| crystal | system | functional | result |
|---|---|---|---|
| pair of neutral Ca and Ti atoms in vacuum | lowest of the calculated electronic states | scalar-relativistic r²SCAN | excitation energy from the lowest to the next electron configuration found at 0.3 Å 0.97 eV; excitation energy from the lowest to the next electron configuration found at 0.35 Å 0.13 eV; excitation energy from the lowest to the next electron configuration found at 0.7 Å 0.39 eV; excitation energy from the lowest to the next electron configuration found at 0.8 Å 0.03 eV; excitation energy from the lowest to the next electron configuration found at 0.9 Å 0.09 eV; excitation energy from the lowest to the next electron configuration found at 1 Å 0.78 eV |
| pair of neutral Sc and Zn atoms in vacuum | lowest of the calculated electronic states | scalar-relativistic r²SCAN | excitation energy from the lowest to the next electron configuration found at 1.4 Å 0.12 eV; excitation energy from the lowest to the next electron configuration found at 1.5 Å 0.28 eV; excitation energy from the lowest to the next electron configuration found at 1.6 Å 0.43 eV; excitation energy from the lowest to the next electron configuration found at 1.8 Å 0.79 eV; excitation energy from the lowest to the next electron configuration found at 2 Å 0.59 eV; excitation energy from the lowest to the next electron configuration found at 2.2 Å 0.39 eV |
| pair of neutral Si and Zr atoms in vacuum | lowest of the calculated electronic states | scalar-relativistic r²SCAN | excitation energy from the lowest to the next electron configuration found at 1.4 Å 0.13 eV; excitation energy from the lowest to the next electron configuration found at 1.5 Å 0.05 eV; excitation energy from the lowest to the next electron configuration found at 1.6 Å 0.17 eV; excitation energy from the lowest to the next electron configuration found at 1.8 Å 0.58 eV; excitation energy from the lowest to the next electron configuration found at 2 Å 0.55 eV; excitation energy from the lowest to the next electron configuration found at 2.2 Å 0.02 eV |
| an isolated pair of neutral C and Ne atoms | lowest electronic state found | scalar-relativistic r²SCAN | excitation energy from the lowest to the next electron configuration found at 0.6 Å 0.03 eV; excitation energy from the lowest to the next electron configuration found at 0.7 Å 0.94 eV; excitation energy from the lowest to the next electron configuration found at 2 Å 0.73 eV; excitation energy from the lowest to the next electron configuration found at 2.2 Å 0.39 eV; excitation energy from the lowest to the next electron configuration found at 2.4 Å 0.21 eV |
| pair of neutral Sc and Sn atoms in vacuum | lowest of the calculated electronic states | scalar-relativistic r²SCAN | excitation energy from the lowest to the next electron configuration found at 1.4 Å 0.15 eV; excitation energy from the lowest to the next electron configuration found at 1.5 Å 0.36 eV; excitation energy from the lowest to the next electron configuration found at 1.6 Å 0.72 eV; excitation energy from the lowest to the next electron configuration found at 2 Å 0.60 eV; excitation energy from the lowest to the next electron configuration found at 2.2 Å 0.12 eV; excitation energy from the lowest to the next electron configuration found at 2.4 Å 0.16 eV |
| pair of neutral K and La atoms in vacuum | lowest of the calculated electronic states | scalar-relativistic r²SCAN | excitation energy from the lowest to the next electron configuration found at 2 Å 0.14 eV; excitation energy from the lowest to the next electron configuration found at 2.2 Å 0.12 eV; excitation energy from the lowest to the next electron configuration found at 2.4 Å 0.07 eV; excitation energy from the lowest to the next electron configuration found at 2.6 Å 0.07 eV; excitation energy from the lowest to the next electron configuration found at 2.8 Å 0.11 eV; excitation energy from the lowest to the next electron configuration found at 3 Å 0.17 eV |
| pair of neutral Ga and Rb atoms in vacuum | lowest of the calculated electronic states | scalar-relativistic r²SCAN | excitation energy from the lowest to the next electron configuration found at 0.25 Å 0.58 eV; excitation energy from the lowest to the next electron configuration found at 0.5 Å 0.35 eV; excitation energy from the lowest to the next electron configuration found at 0.6 Å 0.41 eV; excitation energy from the lowest to the next electron configuration found at 0.7 Å 0.81 eV; excitation energy from the lowest to the next electron configuration found at 2.2 Å 0.98 eV; excitation energy from the lowest to the next electron configuration found at 2.4 Å 0.64 eV |
| pair of neutral Rb and Bi atoms in vacuum | lowest of the calculated electronic states | scalar-relativistic r²SCAN | excitation energy from the lowest to the next electron configuration found at 2.8 Å 0.19 eV; excitation energy from the lowest to the next electron configuration found at 3 Å 0.06 eV |
| pair of neutral Sn and W atoms in vacuum | lowest of the calculated electronic states | scalar-relativistic r²SCAN | excitation energy from the lowest to the next electron configuration found at 0.4 Å 0.25 eV; excitation energy from the lowest to the next electron configuration found at 0.45 Å 0.70 eV; excitation energy from the lowest to the next electron configuration found at 0.6 Å 0.78 eV; excitation energy from the lowest to the next electron configuration found at 0.7 Å 0.98 eV; excitation energy from the lowest to the next electron configuration found at 0.8 Å 0.95 eV; excitation energy from the lowest to the next electron configuration found at 0.9 Å 0.80 eV |
| pair of neutral Ru and Cs atoms in vacuum | lowest of the calculated electronic states | scalar-relativistic r²SCAN | excitation energy from the lowest to the next electron configuration found at 1.4 Å 0.45 eV; excitation energy from the lowest to the next electron configuration found at 1.5 Å 0.10 eV; excitation energy from the lowest to the next electron configuration found at 1.6 Å 0.49 eV; excitation energy from the lowest to the next electron configuration found at 2.2 Å 0.45 eV |
| an isolated pair of neutral Fe and Pb atoms | lowest electronic state found | scalar-relativistic r²SCAN | excitation energy from the lowest to the next electron configuration found at 1.6 Å 0.30 eV; excitation energy from the lowest to the next electron configuration found at 1.8 Å 0.01 eV; excitation energy from the lowest to the next electron configuration found at 2 Å 0.12 eV; excitation energy from the lowest to the next electron configuration found at 2.2 Å 0.11 eV; excitation energy from the lowest to the next electron configuration found at 2.4 Å 0.09 eV |
| an isolated pair of neutral K and Ge atoms | lowest electronic state found | scalar-relativistic r²SCAN | excitation energy from the lowest to the next electron configuration found at 0.9 Å 0.33 eV; excitation energy from the lowest to the next electron configuration found at 1.8 Å 0.85 eV; excitation energy from the lowest to the next electron configuration found at 2 Å 0.20 eV; excitation energy from the lowest to the next electron configuration found at 2.2 Å 0.44 eV; excitation energy from the lowest to the next electron configuration found at 2.4 Å 0.94 eV |
| pair of neutral As and Hf atoms in vacuum | lowest of the calculated electronic states | scalar-relativistic r²SCAN | excitation energy from the lowest to the next electron configuration found at 1.6 Å 0.37 eV; excitation energy from the lowest to the next electron configuration found at 1.8 Å 0.90 eV; excitation energy from the lowest to the next electron configuration found at 2 Å 0.93 eV; excitation energy from the lowest to the next electron configuration found at 2.2 Å 0.77 eV |
| an isolated pair of neutral Li and Na atoms | lowest electronic state found | scalar-relativistic r²SCAN | excitation energy from the lowest to the next electron configuration found at 0.25 Å 0.40 eV; excitation energy from the lowest to the next electron configuration found at 0.3 Å 0.50 eV; excitation energy from the lowest to the next electron configuration found at 0.35 Å 0.49 eV; excitation energy from the lowest to the next electron configuration found at 0.4 Å 0.19 eV; excitation energy from the lowest to the next electron configuration found at 0.45 Å 0.40 eV; excitation energy from the lowest to the next electron configuration found at 0.5 Å 0.94 eV |
| pair of neutral Si and Ar atoms in vacuum | lowest of the calculated electronic states | scalar-relativistic r²SCAN | excitation energy from the lowest to the next electron configuration found at 0.8 Å 0.10 eV; excitation energy from the lowest to the next electron configuration found at 0.9 Å 0.28 eV; excitation energy from the lowest to the next electron configuration found at 2.6 Å 0.88 eV; excitation energy from the lowest to the next electron configuration found at 2.8 Å 0.57 eV |
| pair of neutral B and Ba atoms in vacuum | lowest of the calculated electronic states | scalar-relativistic r²SCAN | excitation energy from the lowest to the next electron configuration found at 0.45 Å 0.71 eV; excitation energy from the lowest to the next electron configuration found at 0.5 Å 0.75 eV; excitation energy from the lowest to the next electron configuration found at 1 Å 0.49 eV; excitation energy from the lowest to the next electron configuration found at 1.1 Å 0.24 eV; excitation energy from the lowest to the next electron configuration found at 1.2 Å 0.14 eV; excitation energy from the lowest to the next electron configuration found at 1.3 Å 0.05 eV |
| pair of neutral Tc and Ag atoms in vacuum | lowest of the calculated electronic states | scalar-relativistic r²SCAN | excitation energy from the lowest to the next electron configuration found at 0.35 Å 0.07 eV; excitation energy from the lowest to the next electron configuration found at 0.4 Å 0.30 eV; excitation energy from the lowest to the next electron configuration found at 0.5 Å 0.22 eV; excitation energy from the lowest to the next electron configuration found at 0.6 Å 0.59 eV; excitation energy from the lowest to the next electron configuration found at 0.7 Å 0.61 eV; excitation energy from the lowest to the next electron configuration found at 0.8 Å 0.56 eV |
| pair of neutral Nb and Rh atoms in vacuum | lowest of the calculated electronic states | scalar-relativistic r²SCAN | excitation energy from the lowest to the next electron configuration found at 0.8 Å 0.79 eV; excitation energy from the lowest to the next electron configuration found at 0.9 Å 0.64 eV; excitation energy from the lowest to the next electron configuration found at 1 Å 0.41 eV; excitation energy from the lowest to the next electron configuration found at 1.2 Å 0.05 eV; excitation energy from the lowest to the next electron configuration found at 1.4 Å 0.05 eV; excitation energy from the lowest to the next electron configuration found at 1.5 Å 0.13 eV |
| pair of neutral Na and Y atoms in vacuum | lowest of the calculated electronic states | scalar-relativistic r²SCAN | excitation energy from the lowest to the next electron configuration found at 2 Å 0.58 eV; excitation energy from the lowest to the next electron configuration found at 2.2 Å 0.52 eV; excitation energy from the lowest to the next electron configuration found at 2.4 Å 0.39 eV; excitation energy from the lowest to the next electron configuration found at 2.6 Å 0.23 eV; excitation energy from the lowest to the next electron configuration found at 2.8 Å 0.08 eV; excitation energy from the lowest to the next electron configuration found at 3 Å 0.07 eV |
| pair of neutral He and Zr atoms in vacuum | lowest of the calculated electronic states | scalar-relativistic r²SCAN | excitation energy from the lowest to the next electron configuration found at 0.1 Å 0.24 eV; excitation energy from the lowest to the next electron configuration found at 0.125 Å 0.25 eV; excitation energy from the lowest to the next electron configuration found at 0.15 Å 0.29 eV; excitation energy from the lowest to the next electron configuration found at 0.2 Å 0.13 eV; excitation energy from the lowest to the next electron configuration found at 0.25 Å 0.26 eV; excitation energy from the lowest to the next electron configuration found at 0.3 Å 0.36 eV |
| pair of neutral Be and Sn atoms in vacuum | lowest of the calculated electronic states | scalar-relativistic r²SCAN | excitation energy from the lowest to the next electron configuration found at 1.4 Å 0.17 eV; excitation energy from the lowest to the next electron configuration found at 1.5 Å 0.14 eV; excitation energy from the lowest to the next electron configuration found at 1.6 Å 0.46 eV; excitation energy from the lowest to the next electron configuration found at 1.8 Å 0.96 eV; excitation energy from the lowest to the next electron configuration found at 2 Å 0.96 eV; excitation energy from the lowest to the next electron configuration found at 2.2 Å 0.83 eV |
| pair of neutral Os and Bi atoms in vacuum | lowest of the calculated electronic states | scalar-relativistic r²SCAN | excitation energy from the lowest to the next electron configuration found at 1.3 Å 0.69 eV; excitation energy from the lowest to the next electron configuration found at 1.4 Å 0.52 eV; excitation energy from the lowest to the next electron configuration found at 1.6 Å 0.25 eV; excitation energy from the lowest to the next electron configuration found at 2 Å 0.75 eV; excitation energy from the lowest to the next electron configuration found at 2.2 Å 0.37 eV; excitation energy from the lowest to the next electron configuration found at 2.4 Å 0.14 eV |
| pair of neutral Cl and Co atoms in vacuum | lowest of the calculated electronic states | scalar-relativistic r²SCAN | excitation energy from the lowest to the next electron configuration found at 0.3 Å 0.31 eV; excitation energy from the lowest to the next electron configuration found at 0.9 Å 0.78 eV; excitation energy from the lowest to the next electron configuration found at 1 Å 0.28 eV; excitation energy from the lowest to the next electron configuration found at 1.1 Å 0.77 eV; excitation energy from the lowest to the next electron configuration found at 1.2 Å 1 eV; excitation energy from the lowest to the next electron configuration found at 1.3 Å 0.54 eV |
| an isolated pair of neutral V and Fe atoms | lowest electronic state found | scalar-relativistic r²SCAN | excitation energy from the lowest to the next electron configuration found at 1.4 Å 0.73 eV; excitation energy from the lowest to the next electron configuration found at 1.6 Å 0.67 eV |